Calculated properties

Y3GaAlN5 (Cm) / LDA (remark: doubtful: it includes the strain energy of another functional's geometry) / formation energy from the elements -1.5 eV/atom
tetragonal MgLaLuO4 (I4mm) / PBEsol / formation energy from the elements -3.2 eV/atom
monoclinic Sn2Ge3Pb3 (Pm) / SevenNet-0 (machine-learned potential) / formation energy from the elements 0.2 eV/atom
tetragonal Hg4S3Te (I-42m), ordered I-42m structure / LDA / formation energy from the elements -0.2 eV/atom
monoclinic V3CN2 (C2/m) / BLYP (remark: doubtful: it includes the strain energy of another functional's geometry) / formation energy from the elements -1.0 eV/atom
TiTaMoSi6 (P2) / PBEsol / formation energy from the elements -0.6 eV/atom
monoclinic Sr4Fe9O17 (C2) / PBE+U / formation energy from the elements -2.1 eV/atom
rhombohedral SnSi7C8 (R3m) / PBE / formation energy from the elements -0.1 eV/atom
Sn3O (P312) / PBE (remark: doubtful: it includes the strain energy of another functional's geometry) / formation energy from the elements -0.4 eV/atom
LiPb2ReO6 (Fm-3m) / r2SCAN / formation energy from the elements -1.6 eV/atom
trigonal FeMo2 (P-3m1), P-3m1 ordered phase, 67% dissimilar pairs / r2SCAN+rVV10 (remark: doubtful: it includes the strain energy of another functional's geometry) / formation energy from the elements 0.2 eV/atom
FeNiB2 (Cm) / PBEsol / formation energy from the elements -0.4 eV/atom